r²SCAN predicts that B diffusion along the Σ11 (332)[1-10] symmetric tilt grain boundary in bcc W (remark: this method missed its lab check) has an activation energy including any defect formation (along [1-10]) of 2.51 eV, an activation energy including any defect formation (along [11-3]) of 1.05 eV, an activation energy in the easiest direction minus the bulk's of -0.65 eV and an activation energy in the easiest direction minus the bulk's, plus the segregation energy of -3.62 eV.

RPBE predicts that C diffusion along the Σ5 (310)[001] symmetric tilt grain boundary in fcc Ir (remark: the same calculation in r2SCAN missed its lab check) has an activation energy including any defect formation (along [001]) of 0.70 eV, an activation energy including any defect formation (along [1-30]) of 0.96 eV, an activation energy in the easiest direction minus the bulk's of -0.79 eV and an activation energy in the easiest direction minus the bulk's, plus the segregation energy of -2.48 eV.

r²SCAN predicts that Ru self-diffusion along the coincidence interface of Ru(0001) with N-terminated TiN(111) (matched at 16:13 surface cells, rotated by 13.9°, TiN strained by 0.3% and 0.3%) (remark: this method missed its lab check; an idealized interface) has an activation energy including any defect formation (along [2-1-10]) of 2.91 eV, an activation energy including any defect formation (along [01-10]) of 2.91 eV and an activation energy in the easiest direction minus the bulk's of -2.36 eV.

r²SCAN gives Mg diffusion in the Ru bulk (remark: this method missed its lab check) an activation energy including any defect formation of 4.90 eV.

r²SCAN gives P diffusion along the Σ11 (113)[1-10] symmetric tilt grain boundary in fcc Rh (remark: this method missed its lab check) an activation energy including any defect formation (along [1-10]) of 2.14 eV, an activation energy including any defect formation (along [33-2]) of 2.43 eV, an activation energy in the easiest direction minus the bulk's of 0.07 eV and an activation energy in the easiest direction minus the bulk's, plus the segregation energy of -0.72 eV.

RPBE gives B diffusion along the Σ13 (510)[001] symmetric tilt grain boundary in bcc Mo (remark: the same calculation in r2SCAN missed its lab check) an activation energy including any defect formation (along [001]) of 2.60 eV, an activation energy including any defect formation (along [1-50]) of 3.50 eV, an activation energy in the easiest direction minus the bulk's of 1.40 eV and an activation energy in the easiest direction minus the bulk's, plus the segregation energy of -2.23 eV.

RPBE predicts that lateral P diffusion within the coincidence-lattice interface of Ir(111) on N-terminated TiN(111) (matched at 16:13 surface cells, rotated by 13.9°, TiN strained by 0.8% and 0.8%) (remark: the same calculation in r2SCAN missed its lab check; an idealized interface) has an activation energy including any defect formation (along [-101]) of 1.45 eV, an activation energy including any defect formation (along [1-21]) of 1.45 eV, an activation energy in the easiest direction minus the bulk's of -0.61 eV and an activation energy in the easiest direction minus the bulk's, plus the segregation energy of -3.06 eV.

GGA-PBEsol predicts that diffusion of Ge along the Ir(111)–α-quartz SiO$_2$(0001) coincidence boundary, SiO$_2$ being O-terminated (matched at 13:4 surface cells, rotated by 13.9°, SiO2 strained by -0.4% and -0.4%) (remark: the same calculation in r2SCAN missed its lab check; an idealized interface; metastable, as the host can rebuild around the defect) has an activation energy including any defect formation (along [-101]) of 1.43 eV, an activation energy including any defect formation (along [1-21]) of 1.43 eV, an activation energy in the easiest direction minus the bulk's of -2.45 eV and an activation energy in the easiest direction minus the bulk's, plus the segregation energy of -4.20 eV.

RPBE gives Co diffusion along the Σ17 (410)[001] symmetric tilt grain boundary in fcc Cu (remark: the same calculation in r2SCAN missed its lab check) an activation energy including any defect formation (along [001]) of 0.46 eV and an activation energy including any defect formation (along [1-40]) of 1.10 eV.

GGA-PBEsol predicts that O diffusion along the coincidence interface of Ir(111) with Ta-terminated WC-type TaN(0001) (matched at 16:13 surface cells, rotated by 13.9°, TaN strained by 2.7% and 2.7%) (remark: the same calculation in r2SCAN missed its lab check; an idealized interface) has an activation energy including any defect formation (along [-101]) of 2.69 eV, an activation energy including any defect formation (along [1-21]) of 2.69 eV, an activation energy in the easiest direction minus the bulk's of 0.04 eV and an activation energy in the easiest direction minus the bulk's, plus the segregation energy of -4.52 eV.

r²SCAN gives Cu diffusion along the coincidence interface of Ru(0001) with bcc Ta(110) (matched at 6:5 surface cells, rotated by 19.5°, Ta strained by 0.2% and -1.8%) (remark: this method missed its lab check; an idealized interface; metastable, as the host can rebuild around the defect) an activation energy including any defect formation (along [2-1-10]) of 3.59 eV and an activation energy including any defect formation (along [01-10]) of 3.59 eV.